Calculated properties

Compound; System; Theory; Remark; Result
reaction Cu(acac)2* → Cu(CH3C(O)CHC(CH2)O)(acac)* + H* on Al-terminated θ-CuAl2(001); acac: acetylacetonate; rev-vdW-DF2; "this method missed its lab check; the surface itself rearranges; it probably has a faster way to split"; activation barrier relative to the adsorbed reactant 1.11 eV
dissociation of adsorbed Al(Me-amd)(CH3) into adsorbed Al(CH3) and adsorbed Me-amd on the Al/Ru-terminated (110) surface of RuAl; Me-amd: N,N'-dimethylacetamidinate; rev-vdW-DF2; this method missed its lab check; activation barrier relative to the adsorbed reactant 0.25 eV
transfer of hfac from adsorbed Ir(hfac)(CO) to the Ir(100) surface to leave adsorbed Ir(CO); hfac: hexafluoroacetylacetonate; RPBE//rev-vdW-DF2; "a bond is so stretched that an adsorbate may be little more than its pieces; the barrier may be too low, as DFT didn't follow the whole path"; activation barrier relative to the adsorbed reactant 0.73 eV
reaction CH3* → CH2* + H* on Si-terminated PtSi(011) (axes b < a < c) precovered with 3.8 CH3 per nm²; simulation cell of 1.58 nm² in the surface plane; r2SCAN+rVV10//rev-vdW-DF2; the same calculation in rev-vdW-DF2 missed its lab check on clean surfaces' barriers; "activation barrier relative to the adsorbed reactant 1.91 eV; reverse reaction barrier with respect to separately adsorbed products 1.24 eV; change in transition-state energy from the clean surface, with both energies relative to the gas 0.03 eV"
reaction Ti(N(CH3)2)2Cl* → Ti(N(CH3)2)2* + Cl* on Si/Ti-terminated Ti5Si3(0001); -; optB88-vdW//rev-vdW-DF2; "the same calculation in rev-vdW-DF2 missed its lab check; the program warned about an electronic state"; activation barrier relative to the adsorbed reactant 0.54 eV
the reaction PtHF5* → PtF5* + H* on Pt(111); -; r2SCAN+rVV10//rev-vdW-DF2; "the same calculation in rev-vdW-DF2 missed its lab check; the path may rise further; only an estimate, as no saddle converged; further bonds break past the saddle"; activation barrier relative to the adsorbed reactant 0.98 eV
reaction Hf(NH3)CpCl3* → HfCpCl3* + NH3* on Hf/N-terminated HfN(100); -; r2SCAN+rVV10//rev-vdW-DF2; "the same calculation in rev-vdW-DF2 missed its lab check; an adsorbate's ring lies on the surface, and has nearly left its metal; the barrier may be far too high, as the path may not begin at the reactant's lowest pose"; activation barrier relative to the adsorbed reactant 1.11 eV
reaction Ni(tmeda)Cl2* → Ni(tmeda)Cl* + Cl* on Ni/Si-terminated NiSi(111) precovered with 2.6 H per nm²; 1.54 nm² cell, tmeda: tetramethylethylenediamine; r2SCAN+rVV10//rev-vdW-DF2; "the same calculation in rev-vdW-DF2 missed its lab check on clean surfaces' barriers; an adsorbed state may be short-lived; may be bound too weakly, as this method favours another spin"; activation barrier relative to the adsorbed reactant 0.21 eV